Computed values

SiO2 glass of ordinary density modelled by the bond-switching method, reaction Si-O + HCl → Si-Cl + H-O of one molecule with one Si-O bond, for the bond with the lowest-lying transition state identified | r²SCAN on r²SCAN+rVV10 geometries (remark: barely checked against measurements; the glass is a bond-switching model; probably about 0.2 eV too low, to judge by coupled cluster on molecules; the attacked bond doesn't fully break) | energy barrier relative to the most stable pre-reaction complex at the bond 0.60 eV